Calculated properties

tungsten(VI) oxytetrafluoride(100) (space group No. 79) / r2SCAN / surface energy per unit area: 0.06 J/m^2
BeAs<sub>2</sub> (space group No. 15) / r²SCAN with the gap of HSE06, with independent particles / largest principal refractive index at 1550 nm: 3.40
Cd4Mg2NaTe8Y (space group P-3m1, No. 164) / HSE06 / theoretical E<sub>gap</sub>: 1.95 eV
HfTaPt<sub>4</sub> (space group No. 38) / r2SCAN / mass density: 19.03 g/cm3 / ΔE vs. competing phases: 17 meV atom⁻¹ / atomization energy per atom: 7.15 eV per atom / DOS(E<sub>F</sub>): 0.32 per eV per atom
Ca<sub>3</sub>Zn<sub>4</sub>ON<sub>4</sub>(01-18) (space group No. 166) / r2SCAN / ionization energy: 3.31 eV
Ti(TeO<sub>3</sub>)<sub>2</sub> (space group No. 4) / r²SCAN+rVV10 / incompressibility: 49 GPa
yttrium monocarbide (space group No. 8) / r2SCAN / ΔE<sub>f</sub>: -0.37 eV per atom
ZrNb3 (space group Fm-3m), (331) surface / r2SCAN / surface energy per unit area: 2.10 J/m^2